compound; case; method; remark; result
TiN(111), with a full layer of NH in the places of the next N; "N atom (in C6H18N3Ti; bonded to 2 C and Ti; accepting an H bond from N; one of 2 alike) of the adsorbed product of the step N-Ti(NEtMe)3* + NH3 → N-Ti(NH2)(NEtMe)2* + HNEtMe (earlier: Ti(NEtMe)4 binds at N-H and loses NEtMe as HNEtMe), coverage 1.08 per nm²"; r²SCAN on r²SCAN+rVV10 geometries; "an idealized termination; the product may have lower forms; the hole is probably overscreened in this small cell"; "Bader charge of N with the core hole (hole charge included) -1.17 e; core-hole-induced increase in the adsorbate's Bader electron count (overestimates CT) 0.54"
(0001)-oriented β-Si3N4 with surface concentrations of 6.0 × 10¹⁴ NH2/cm² and 6.0 × 10¹⁴ NH/cm²; "N atom (in C8H20N3W; bonded to 2 H and W) of the adsorbed product of the step N-W(NtBu)2(NMe2)* + NH3 → N-W(NtBu)2(NH2)* + HNMe2 (earlier: W(NtBu)2(NMe2)2 binds at N-H and loses NMe2 as HNMe2), surface coverage 0.67 nm⁻²"; r²SCAN on r²SCAN+rVV10 geometries; the product may have lower forms; "ground-state Bader charge of N -1.35 e; Bader charge of N with the core hole (hole charge included) -1.26 e; core-hole-induced increase in the adsorbate's Bader electron count (overestimates CT) 0.18"